Simulation summary

Calculations on HfPoS [P3m1] with r2SCAN+rVV10 yield a states at the Fermi level of 0.27 per eV per atom.

Calculations on Hg2Sr3 [P4/mbm] with r²SCAN yield a states at the Fermi level of 0.80 per eV per atom.

Calculations on BaRhIn4 [Cmcm] with r²SCAN yield a states at the Fermi level of 0.46 per eV per atom.

With r²SCAN, we obtain for NiPd3Y4 [Pmm2] a states at the Fermi level of 0.65 per eV per atom.

With r²SCAN, we obtain for As4Co4HfZr2 [Pm] a states at the Fermi level of 0.37 per eV per atom.

With r²SCAN, we obtain for Al4Ti3Zn2 [C2/m] a states at the Fermi level of 0.39 per eV per atom.

Calculations on Al12NiY4 [Im-3m] with r²SCAN yield a states at the Fermi level of 0.28 per eV per atom.

With r²SCAN, we obtain for Ag4La5Sc [P4/mmm] a states at the Fermi level of 0.90 per eV per atom.

Calculations on HfTiRuIr [F-43m] with r²SCAN yield a states at the Fermi level of 0.76 per eV per atom.

Calculations on Ba4Pd3Cu [Pmm2] with r²SCAN yield a states at the Fermi level of 0.44 per eV per atom.

Calculations on Y2RhPt [P4/mmm] with r²SCAN yield a states at the Fermi level of 0.53 per eV per atom.

With r²SCAN, we obtain for Y2PtAl6 [P-3m1] a states at the Fermi level of 0.42 per eV per atom.

With r²SCAN, we obtain for Ga4La2Sc3 [P21/c] a states at the Fermi level of 0.60 per eV per atom.

Calculations on CaCu2Zn5 [Immm] with r²SCAN yield a states at the Fermi level of 0.38 per eV per atom.

With r²SCAN, we obtain for B2CrFe5Sc2 [P4212] a states at the Fermi level of 0.38 per eV per atom.

Calculations on B4Fe5Y2 [Fmmm] with r²SCAN yield a states at the Fermi level of 0.28 per eV per atom.